At the rev-vdW-DF2//r²SCAN+rVV10 level, the reaction CoCp(CO)2 → Co(C5H5)(CO)* + CO* (CoCp(CO)2 = dicarbonyl(cyclopentadienyl)cobalt) at a full inhibitor layer of aniline (bound by aniline → C6H6N* + ½ H2; 1.9 per nm²) on bare Ru(0001) (1.57 nm² cell) (remark: not checked against measurements) shows a reaction energy (from the separated reactants to the adsorbed products) of -3.36 eV.